First-principles data

| formula | symmetry | case | method | remark | result |
|---|---|---|---|---|---|
| bare Ir(111) | - | band of the antisymmetric C-H stretch of CH2 bonded to C and Ir (one mode per cell) at the reacting site before the step Et* + H* → C2H6 (earlier: C2H6 dissociates at a bond to H), 1.0 nm² cell | r2SCAN+rVV10 | - | average length of the stretching bonds 1.093 Å; axial component of the bond's Cartesian interatomic force constant 29.8 eV/Å² |
| clean monoclinic HfO₂(001) slab | - | surface Hf atom (bonded to 4 O, and to O of the adsorbate; 0.8 Å below the adsorbate-free surface's top heavy atom) beside intact adsorbed HCOOH, coverage 0.95 per nm² | HSE06 ΔSCF on r2SCAN+rVV10 geometries | its lab check passed, but had no case like this; the surface is metastable, as it has a lower form; its calibration, in a metal, may not carry over; at best metastable, as a reacted form is lower; a bond of the surface opens; less sure for a transition metal in a compound | BE(Hf 4f7/2) relative to E_vac of the surface prior to adsorption (single-line experimental calibration) 21.95 eV |
| bare Al(111) surface | - | ordered monolayer of the amine C10H6F17N (R-NH2 → RNH2*, R = 1H,1H,2H,2H-perfluorodecyl), 2.42 molecules per nm², 1 per cell | rev-vdW-DF2 | this kind of calculation missed its lab check; such tilts were far too large | chain tilt angle from the surface normal 56 degrees |
| GaP | F-43m | interstitial Li at the coherent twin boundary on (111), a rotation twin, charge +1, relative to its lowest site in the bulk on the polar fault's lower-energy side | HSE06 on r2SCAN geometries (VASP) | not checked against measurements; a relaxation didn't converge; uncertain by about 0.005 eV from the potential step across the fault | defect site energy at a distance of 2.8 Å from the central plane of the fault in the anion-face direction (coordination: 4 P) -0.012 eV |
| Rh(cyclo[C(CHCH3)CHCHCHCH])(cod) adsorbed on Rh(100) | - | cod: 1,5-cyclooctadiene | rev-vdW-DF2 | this method missed its lab check; an adsorbate's ring lies on the surface, and has nearly left its metal; some starts fell apart, so it may be short-lived | formation energy w.r.t. Rh(s) + CH₄(g) + H₂(g) 11.51 eV |
| clean W(110) surface | - | surface W atom (bonded to 10 W, and to 2 C of the adsorbate; level with the adsorbate-free surface's top heavy atom) beside the adsorbed product of the step W(CO)5* → W(CO)4* + CO* (earlier: W(CO)6 dissociates at its bond to CO), coverage 0.88 per nm² | r2SCAN on r2SCAN+rVV10 geometries | the product may have lower forms | W Bader charge (ground state) 0.38 e; final-state Bader charge of W, including the core-hole charge -0.21 e |
| N at the Σ27 (115)[1-10] symmetric tilt grain boundary in fcc Cu | - | 1.0 solute atoms per nm² | RPBE | the same calculation in r2SCAN missed its lab check; may depend on the cell's size | min. E_seg, E(most stable segregation site) − E(most stable site in bulk Cu) -0.49 eV |
| a-InGaZnO (In:Ga:Zn = 1:4:1) | - | In atom (neighbours O at 2.04, 2.09, 2.18, 2.19 and 2.33 Å; nearest metal Zn at 3.15 Å; 2.38 Å from the defect) at an O vacancy (charge +2; the missing O was bonded to 1 In, 1 Ga and 1 Zn; nearest metals Zn at 2.2 Å, In at 2.4 Å, Ga at 2.7 Å, Ga at 3.2 Å and Ga at 3.8 Å) | r²SCAN | not checked against measurements; a learned potential made the glass; without the cell's charged background, about 0.2 eV higher per unit of positive charge; with the core hole its sign may differ | In 1s binding energy shift in the initial-state approximation, relative to the In mean in the pristine film 0.80 eV; In 1s BE shift (initial state only, same atom, defective minus pristine) 0.78 eV |
| IrAl | Pm-3m | (111) surface, 15.5 Å slab, relaxed in the 1×1 cell, cut between atomic planes 0.86 Å apart, with Al outermost on one side and Ir on the other | r²SCAN | r2SCAN probably overstates the clean faces' magnetism | E_vac − EF (on the side cut with Al outermost) 4.76 eV; E_vac − EF (on the side cut with Ir outermost) 4.79 eV |
| neutral 180-degree domain wall in single-layer NbOF₂ with the NbOI₂ structure | - | started between two pairs of chains, two walls per 4 cells | r2SCAN+rVV10 | not checked against measurements; the wall may be at a saddle, and functionals differ widely | wall line energy γDW (negative values indicate a preference for stripes) -1.75 meV/Å; DW width, steepest-gradient estimate between rows 2.8 Å; max. polar off-centering between DWs divided by the monodomain value 1.14 |
| B substituting for Si, plus added H, near the SiO₂/Si(001) interface in structural model 2 | - | 2.8 Å into the Si from interface 1 | HISS | one site in one model; the same calculation in HSE06 missed its lab check | ε(0/-1) − E_VBM, Si 1.14 eV |
| MgO | Fm-3m | Hg on Mg's site, net spin 0 μB at charge 0 and 1 μB at charge -1 | HSE06 | such values missed their lab check | Franck–Condon energy EFC in final charge state 0, from the ground-state geometry of initial charge state -1 1.26 eV; Huang–Rhys factor for lattice relaxation after the charge-state change -1 → 0, evaluated in charge state 0 17; energy of the effective phonon mode at charge 0, 1D configuration coordinate for the 0/-1 transition 71 meV; Franck–Condon energy EFC in final charge state -1, from the ground-state geometry of initial charge state 0 1.13 eV; Huang–Rhys factor for lattice relaxation after the charge-state change 0 → -1, evaluated in charge state -1 15; energy of the effective phonon mode at charge -1, 1D configuration coordinate for the 0/-1 transition 67 meV |
| Ir_Ti defect 5.1 Å beneath the Si/Ti-terminated (0001) surface of Ti₅Si₃ | - | - | RPBE on rescaled rev-vdW-DF2 geometries | the same calculation in rev-vdW-DF2 missed its lab check on pure metals | E_sub (Ir replacing Ti, solid Ir and Ti as references) 0.39 eV |
| the gas-phase protolysis InCl2F + HCl → InCl3 + HF | - | - | PBE0-D3(BJ)//ωB97X-D3(BJ) | - | enthalpy of reaction at 298 K -58.8 kJ/mol |
| aluminum nitride (AlN) | - | Si(Al)-V(N) associate, charge -3, spin 1/2, about Cs symmetry | PBEsol on HSE06 geometries | - | total aluminum spin population 0.27 electrons; total nitrogen spin population 0.37 electrons; total silicon spin population 0.36 electrons |
| reaction AlH3(N(CH3)3)* → AlH3* + N(CH3)3* on Al-terminated Al3Ti(110) precovered with 15.0 F per nm² | - | 1.4 nm² cell | optB88-vdW//rev-vdW-DF2 | the same calculation in rev-vdW-DF2 missed its lab check on clean surfaces' barriers; the surface itself rearranges; counts from the reactant's rearranged layer; may include a further rebuilding of the surface; it binds differently on the clean surface | ΔΔE_TS (covered − clean, each vs. gas phase) 1.17 eV |
| a-In-Ga-O (cation ratio In:Ga = 1:2) | - | In atom (bonded to 6 O; to 5 O without the defect; 2.58 Å from the defect) at interstitial H (charge +1; as a hydroxyl; nearest metals Ga at 2.4 Å, In at 2.6 Å, In at 2.7 Å, In at 3.0 Å and Ga at 3.1 Å) | r²SCAN | not checked against measurements; a learned potential made the glass; without the cell's charged background, about 0.2 eV higher per unit of positive charge; with the core hole its sign may differ | In 1s binding energy shift in the initial-state approximation, relative to the In mean in the pristine film 0.08 eV; In 1s BE shift (initial state only, same atom, defective minus pristine) 0.40 eV |
| O₂ adsorbate on Ni₂Al₃(101̄1), Al-terminated | - | - | r2SCAN+rVV10//rev-vdW-DF2 | the same calculation in rev-vdW-DF2 missed its lab check; some starts fell apart, so it may be short-lived | adsorbate binding energy (negative = attractive) -3.88 eV; formation energy ΔEf with respect to gaseous H₂O and H₂ 1.08 eV |
| WC | P-6m2 | Sn migration by the vacancy mechanism, on W's site, paired with a vacancy of W | r²SCAN | - | Bader charge of Sn in the lowest-energy configuration 1.29 e; magnetic moment of the tin atom in the minimum-energy configuration 0 μB; defect relaxation volume in the ground state 3.5 Å³; minimum Sn-C distance in the ground state 2.33 Å; minimum Sn-W distance in the ground state 2.94 Å |
| gas-phase oxidative addition of CH₃CH₂I to CoCl₂ to form Co(C₂H₅)Cl₂I | - | - | ωB97X-D3(BJ) | - | Hirshfeld partial charge on the Co atom of the first reactant 0.44 e; separation between the C and I atoms of the second reactant's reacting bond 2.13 Å; Mayer bond order of the reacting C-I bond in the second reactant 1.03; q_Hirshfeld(C) at the reaction site in reactant 2 -0.08 e |
| Si(100)-(2×1) surface with all dimers doubly occupied by Br (one per dimer atom) | - | one impact of a neutral 25 eV Ar atom, incident along the normal, aimed at a point 0.1 Å from the middle of the widest gap between the top atoms, on a line that passes 1.90 Å from Si 1.2 Å below the top and 0.15 Å from Si 2.5 Å below the top, slab at 0 K, depths below the host's highest atom, negative above it | r2SCAN molecular dynamics | one trajectory, not a mean | slab kinetic energy at 37.5 fs 0.32 eV; slab kinetic energy at 43.6 fs 0.38 eV; slab kinetic energy at 62.7 fs 6.95 eV; slab kinetic energy at 75.9 fs 13.89 eV; slab kinetic energy at 241.4 fs 5.76 eV; slab kinetic energy at 400 fs 3.66 eV |
| gas-phase protolysis WH2Cp2 + CH3C(O)OH → WH2(CH3C(O)O)Cp + CpH | - | - | r2SCAN-D4//ωB97X-D3(BJ) | the same calculation in ωB97M-V missed its lab check on transition metals' reaction enthalpies | enthalpy of reaction at 298 K 122.0 kJ/mol |
| the first transition state in the aqueous cleavage of the Sn-O bond of Sn(OH)-OSnOH (a cluster model of SnO) by F⁻ | - | 3 further explicit waters, etchant at 1 mol/L, a path on which the metal first binds the new group; at this point: Sn-F forms | ωB97M-V/SMD//B3LYP-D4 | - | Wiberg bond order between the central Sn and the leaving O 0.47; IAO charge on the central Sn atom 1.07 e; IAO charge q(O) of the leaving atom -0.87 e; Sn-F Wiberg bond order (forming bond) 0.08 |
| the aqueous oxidation of the Si-Si bond of SiH3-SiH3 (a cluster model of silicon) by H2O2 with HCl | - | 3 further explicit waters, etchant at 1 mol/L, its parts already together, multistep oxidation | ωB97M-V/SMD//B3LYP-D4 | this method missed its lab check | relative Gibbs energy of the pre-reactive complex (25 °C, separated reactants as zero) 33.7 kJ/mol; Gibbs free energy of the intermediate (adduct) relative to the separated reactants at 25 °C 133.0 kJ/mol; Gibbs free energy change from the separated reactants to the product complex at 25 °C -479.3 kJ/mol |